Compound & System & Functional & Remark & ¹¹⁵In C_Q [MHz] \\
\hline
amorphous InGaZnO4 (cooled at 3 K/ps) & In atom (bonded to 5 O; 3.79 Å from the defect) at an O vacancy holding one H (charge +1; as H on metal; the missing O was bonded to 2 Ga and 1 Zn; nearest metals Ga at 1.7 Å, Zn at 1.8 Å, Ga at 2.1 Å, Zn at 3.6 Å and In at 3.6 Å) & LAK on r2SCAN geometries & such values missed their lab check, which had only other elements; a learned potential made the glass; includes a lasting rearrangement of the glass & 136 \\